{"formula": "trigonal Rb3TlMn2Br8", "sg": "P-3m1", "xc": "r2SCAN+U+rVV10 shifted to the HSE06 gap", "E_onset (direct absorption, α = 1/μm) [eV]": 4.49, "calculated absorption onset energy minus bandgap [eV]": 0.05, "E_onset (direct absorption, α = 10/μm) [eV]": 4.51, "direct optical absorption coefficient α at λ = 589 nm [per μm]": 0.00, "limiting efficiency of a 0.5-micrometre-thick solar cell based on the direct absorption spectrum [%]": 0.0}
{"formula": "monoclinic CsLaCoCl6", "sg": "C2", "xc": "r2SCAN+U+rVV10 shifted to the HSE06 gap", "E_onset (direct absorption, α = 1/μm) [eV]": 5.05, "calculated absorption onset energy minus bandgap [eV]": 0.42, "E_onset (direct absorption, α = 10/μm) [eV]": 5.78, "direct optical absorption coefficient α at λ = 589 nm [per μm]": 0.00, "limiting efficiency of a 0.5-micrometre-thick solar cell based on the direct absorption spectrum [%]": 0.0}